Simulation summary

r²SCAN+rVV10 gives layered hexagonal (held flat) AlN with Ga on 50% of the cation sites (stress-free, one quasi-random Al24Ga24N48 cell) a volume per cation site of 20.76 Å³ and a c/a ratio of 1.340. r²SCAN+rVV10 predicts that polar orthorhombic (Pca21) ZrO2 with Ca on 9.38% of the cation sites and compensating vacancies on 4.69% of the O sites (stress-free, one quasi-random Zr29Ca3O61 cell) (remark: the polar phase is strongly distorted) has a volume per cation site of 34.26 Å³ and a mean polar displacement of the anions from their fluorite sites of 0.204 Å. r²SCAN+rVV10 gives w-AlN with 18.8% Si and 6.25% compensating vacancies on the cation sublattice (stress-free, one quasi-random Al36Si9N48 cell) a volume per cation site of 20.23 Å³, a c/a ratio of 1.607 and a mean internal parameter u of 0.3827. r²SCAN+rVV10 predicts that calcium- and silicon-codoped wurtzite AlN, with 25% and 25% of cation sites occupied, respectively (stress-free, one quasi-random Al24Ca12Si12N48 cell, uniform polarization reversal through the layered hexagonal structure) has a volume per cation site (at the transition state) of 22.40 Å³, a c/a ratio (at the transition state) of 1.310 and a calculated band gap (at the transition state) of 2.3 eV.